r2SCAN+rVV10 gives lutetium gold selenide (LuAuSe₂) (C2/m, #12) a calculated smallest valence-to-conduction band separation at the same k-point of 1.43 eV.

HSE06 predicts that cesium rubidium indium fluoride (CsRbIn₂F₆) (R3, #146) has a calculated smallest valence-to-conduction band separation at the same k-point of 4.43 eV.

HSE06 predicts that BaMgSiS₄ (P-42m, #111) has a calculated smallest valence-to-conduction band separation at the same k-point of 4.50 eV.

PBEsol gives thallium cadmium vanadium oxide (TlCdVO₄) (Cc, #9) a calculated smallest valence-to-conduction band separation at the same k-point of 2.87 eV.

HSE06 predicts that NaLaTi2O6 (I-42m) has a calculated smallest valence-to-conduction band separation at the same k-point of 3.61 eV and a theoretical density of 5.15 g/cm^3.

HSE06 gives LiMo₂S₄F (R-3m, #166) a calculated smallest valence-to-conduction band separation at the same k-point of 2.13 eV.

r2SCAN gives YF3 (Pm-3m) a calculated smallest valence-to-conduction band separation at the same k-point of 8.41 eV.

HSE06 predicts that KCuF4 (I4/mcm) has a calculated smallest valence-to-conduction band separation at the same k-point of 4.16 eV.

HSE06 gives CsGeBr₂Cl (Cm, #8) a calculated smallest valence-to-conduction band separation at the same k-point of 1.42 eV.

HSE06 predicts that PbSn4Te5 (I4/mmm) has a calculated smallest valence-to-conduction band separation at the same k-point of 0.35 eV.

HSE06 predicts that palladium chloride (PdCl₃) (C2, #5) has a calculated smallest valence-to-conduction band separation at the same k-point of 1.31 eV.

r2SCAN+D4 gives HSF (P2₁, #4) a calculated smallest valence-to-conduction band separation at the same k-point of 2.87 eV.

HSE06 predicts that (S₆)(NH₃) (P1, #1) has a calculated smallest valence-to-conduction band separation at the same k-point of 3.16 eV.

HSE06 gives β-BaZrF₆ a calculated smallest valence-to-conduction band separation at the same k-point of 8.69 eV.

HSE06 predicts that NaClF2 (C2/m) has a calculated smallest valence-to-conduction band separation at the same k-point of 4.54 eV.

HSE06 predicts that titanium iridium phosphide (TiIrP) (F-43m, #216) has a calculated smallest valence-to-conduction band separation at the same k-point of 2.16 eV.